First-principles data

When Ni on Ti's site in rutile TiO2 in P42/mnm (charge -2, spin 1, about D2h symmetry, nucleus: O with 3 Ti at 1.94 to 1.97 Å, 4.53 Å from the atom with the most spin, mean of 2 alike) is calculated with DD-PBE0 on HSE06 geometries, the isotropic ¹⁷O hyperfine coupling a is -0.41 MHz, the axial ¹⁷O hyperfine coupling b (A∥ = a + 2b) is -0.28 MHz, the quadrupole coupling eQVzz/h of ¹⁷O is 1.41 MHz and the net spin on the atom (in its Voronoi cell) is 0.002 electrons.